DFT results

At the vdW-DF2 level, EtOH adsorbed on bare Cu(100) (coverage 0.99 per nm², intact) (remark: the same calculation in r2SCAN+rVV10 missed its lab check) shows an adsorption energy (negative if bound) of -0.44 eV.
At the vdW-DF2 level, GeCl4 adsorbed on bare CoSi2(111), ending in a Si-Co-Si trilayer (coverage 0.91 per nm², intact) (remark: not checked against measurements; at best metastable, as a reacted form is lower in r2SCAN+rVV10) shows an adsorption energy (negative if bound) of -0.42 eV.
At the r2SCAN+rVV10 level, Hf(OEt)4 adsorbed on dried amorphous SiO2, with strained, exposed Si and 1.4 free OH per nm² (molecular adsorbate, areal density 0.34 nm⁻²) (remark: this method missed its lab check; one small patch, and a learned potential made the glass; counts from the monomer, though the vapour can be largely dimers; the surface is metastable, as it has a lower form; at best metastable, as a reacted form is lower in r2SCAN+rVV10) shows an adsorption energy (negative if bound) of -3.39 eV.
According to HSE06-D3//r2SCAN+rVV10, atomic Cl adsorbed on bare amorphous HfO2 (coverage 0.84 per nm²) (remark: not checked against measurements; one small patch, and a learned potential made the glass) has an adsorption energy (negative if bound) of -1.71 eV and an adsorption energy (against half a free Cl2 molecule) of -0.39 eV.
At the ωB97M-V//r2SCAN+rVV10 level, Ga(NMe2)3 adsorbed on hydroxylated wurtzite ZnO(0001), with 5.6 bridging OH per nm² (molecular adsorbate, areal density 0.92 nm⁻²) (remark: not checked against measurements; the slab has an unscreened polarization field; counts from the monomer, though the vapour can be largely dimers; a bond of the surface opens) shows an adsorption energy (negative if bound) of -3.67 eV.
According to HSE06-D3//r2SCAN+rVV10, B2H6 adsorbed on amorphous Al2O3 with 7.2 OH per nm² (coverage 0.90 per nm², intact) (remark: not checked against measurements; one small patch, and a learned potential made the glass; the surface is metastable, as it has a lower form; at best metastable, as a reacted form is lower in r2SCAN+rVV10) has an adsorption energy (negative if bound) of -0.53 eV.
According to RPA+rSE@PBEsol//r2SCAN+rVV10, hydroxylated monoclinic ZrO2(-111) (4.5 bridging OH per nm²) with adsorbed SiCl4 (molecular adsorbate, areal density 0.75 nm⁻²) (remark: not checked against measurements; partly dissociated, with a bond stretched by over 18%; a bond of the surface opens) has an adsorption energy (negative if bound) of -2.01 eV.
At the RPA+rSE@PBEsol//r2SCAN+rVV10 level, AlCl3 adsorbed on silicon (100)-(2×1) terminated with one Br per dimer atom (molecular adsorbate, areal density 0.85 nm⁻²) (remark: not checked against measurements; counts from the monomer, though the vapour can be largely dimers) shows an adsorption energy (negative if bound) of -0.52 eV.
According to optB88-vdW//rev-vdW-DF2, MoCl5/Mo5Si3(110) (Si-terminated) (remark: the same calculation in rev-vdW-DF2 missed its lab check) has an adsorption energy (negative if bound) of -3.77 eV and a formation energy (against Mo(s), HCl(g) and H2(g)) of -4.79 eV.
At the rev-vdW-DF2 level, the CH3I/Mo(321) adsorption system (remark: this method missed its lab check) shows an adsorption energy (negative if bound) of -1.31 eV and a formation energy (against CH4(g), HI(g) and H2(g)) of -0.65 eV.
At the r2SCAN+rVV10 level, Hf(OtBu)4 adsorbed on hydroxylated anatase TiO2(001), with 4.7 terminal OH per nm² (coverage 0.39 per nm², intact) (remark: not checked against measurements; the real surface's reconstruction is left out; at best metastable, as a reacted form is lower in r2SCAN+rVV10) shows an adsorption energy (negative if bound) of -1.44 eV.
According to r2SCAN+rVV10, HfF4 adsorbed on bare θ-TaN(0001), ending in Ta (coverage 1.12 per nm², intact) (remark: this method missed its lab check; the surface is metastable, as it has a lower form; at best metastable, as a reacted form is lower in r2SCAN+rVV10) has an adsorption energy (negative if bound) of -2.23 eV.
According to r2SCAN+rVV10, SiHCl3/β-Si3N4(0001) with 6.0 F nm⁻² and 6.0 NH nm⁻² (molecular adsorbate, areal density 0.67 nm⁻²) (remark: not checked against measurements) has an adsorption energy (negative if bound) of -0.45 eV.
According to r2SCAN+rVV10, NO(ads) on clean Ta(110) (molecular adsorbate, areal density 0.81 nm⁻²) (remark: this method missed its lab check; at best metastable, as a reacted form is lower in r2SCAN+rVV10) has an adsorption energy (negative if bound) of -5.25 eV.
At the RPA+rSE@PBEsol//r2SCAN+rVV10 level, AlCl3 adsorbed at the hydroxylated (111) facet of bixbyite-structured In2O3 bearing 3.4 bridging OH groups per nm² (molecular adsorbate, areal density 0.56 nm⁻²) (remark: not checked against measurements; counts from the monomer, though the vapour can be largely dimers; at best metastable, as a reacted form is lower in r2SCAN+rVV10) shows an adsorption energy (negative if bound) of -3.06 eV.
According to ωB97M-V//r2SCAN+rVV10, the O/Ge(100) adatom system (clean substrate, p(2×2) asymmetric-dimer model) (adsorbate density 0.78 nm^-2) (remark: the same calculation in r2SCAN+rVV10 missed its lab check; a bond of the surface opens) has an adsorption energy (negative if bound) of -5.33 eV and an adsorption energy (against half a free O2 molecule) of -2.65 eV.